Calculated properties

harmonic transition-state theory on RPBE//rev-vdW-DF2 run on dissociation of BHN(C(CH3)(NCH3))(CH3)* into BN(C(CH3)(NCH3))(CH3)* and H* on Cu(111) finished: 200 °C forward rate constant, log10(k/s⁻¹) = 12.0, 300 °C forward rate constant, log10(k/s⁻¹) = 12.4, 400 °C forward rate constant, log10(k/s⁻¹) = 12.7, log10 k_b (s⁻¹ per site, unit coverages) at 300 °C = 10.5
ωB97X-D3(BJ) run on gaseous SiHF2Br⁺, doublet, cation of: bromodifluorosilane finished: F-Si-F bond angle = 116 deg, F–Si–H interatomic angle = 117 deg
r2SCAN ΔSCF on r2SCAN+rVV10 geometries run on adsorbate-free cubic-phase TaN(100) with structural distortion, O atom (bonded to H and C, and to Ta of the surface) of intact adsorbed iPrOH, coverage 0.65 per nm² (remark: not checked against measurements; the thin slab distorts; the surface is metastable, as it has a lower form; the slab is probably too thin, so it may be 0.4 eV off) finished: core-level O 1s binding-energy shift (relative to O bonded to H and C in gaseous iPrOH, after adding the adsorbate-free surface's work function) = -0.82 eV, initial-state part of the O 1s shift (relative to O bonded to H and C in gaseous iPrOH, after adding the adsorbate-free surface's work function) = 2.00 eV, final-state (screening) part of the O 1s shift (relative to O bonded to H and C in gaseous iPrOH, after adding the adsorbate-free surface's work function) = -2.82 eV
transition-state theory on rev-vdW-DF2 on r2SCAN+rVV10 geometries run on amorphous SiBCN with 8 at.% H (Si28B24N54C8H10 model), one CO molecule (remark: not checked against measurements; the glass is a bond-switching model; may hold only below about 10^4 Pa; for the intact gas, which may also react with the glass; may be too low, as a cell with no path isn't counted; uncertain by an order of magnitude or more; a real film may be far more permeable) finished: dilute-gas permeability at 25 °C (log10 of the value in mol/(m s Pa), median of 4 cells) = -34.4